Q: What does HSE06 hybrid DFT give for Ag$_3$NaTe$_4$O$_{14}$ in C2/m (remark: doubtful: it includes the strain energy of another functional's geometry)?
A: The energy of mixing from Ag2Te2O7 and Na2Te2O7 in the Imma structure is -5.238 meV/atom.